Computed values

* gaseous MnCp(CO)2(N2)⁻, doublet, in loosely held pieces, anion of: dicarbonyl(cyclopentadienyl)(dinitrogen)manganese: ωB97X-D3(BJ) shortest Mn-C distance 1.759 Å, shortest Mn-N distance 3.795 Å